{"compound": "oxygen vacancy near the a-La₂O₃/a-SiO₂ interface", "system": "site in the amorphous La₂O₃ film, 2.2 Å off interface 2, CN = 4 (La)", "method": "HSE", "remark": "one site in one model; the glass itself may hold the carrier; a nearby site is lower; a lower state of another sort isn't counted; not converged with the cell's size; a lower structure may be missing; this method missed its lab check", "Et − Ev (+2/+1), a-La₂O₃ [eV]": 3.80, "thermodynamic transition level (+2/+1), energy below the conduction band minimum of amorphous La₂O₃ [eV]": 0.92, "Et − Ev (+2/+1), a-SiO₂ [eV]": 5.93, "thermodynamic transition level (+2/+1), energy below the conduction band minimum of amorphous SiO₂ [eV]": 1.55}